DFT results

When triclinic Cu2SnTaTe5 (space group P-1, No. 2) is calculated with r²SCAN+rVV10, the volumetric mass density is 6.87 g/cc, the formation energy with respect to competing phases is 72 meV atom⁻¹, the E_coh per atom is 3.84 eV atom⁻¹ and the DOS at the Fermi level is 0.17 per eV per atom.
When triclinic TeSO (space group P-1, No. 2) is calculated with r²SCAN+rVV10, the volumetric mass density is 4.39 g/cc, the formation energy with respect to competing phases is 86 meV atom⁻¹ and the E_coh per atom is 3.33 eV atom⁻¹.